| crystal | system | functional | remark | energy change of the surface reaction, each species adsorbed on its own [eV] |
|---|---|---|---|---|
| reaction Al(acac)(CH3)2* → Al(acac)(CH3)* + CH3* on Al/Rh-terminated RhAl(110) | acac: acetylacetonate | rev-vdW-DF2 | this method puts whole depositions too far uphill | -0.43 |
| CH2C(C)C(CH)CH2* + O* → CH2C(C)C(C)CH2* + OH* step on the (10-15) surface of Ru | - | optB88-vdW//rev-vdW-DF2 | not checked against measurements | 0.04 |